Hg5Br3Cl (Cm, #8); r2SCAN+D3; magnetization M: 0.00 μ_B/atom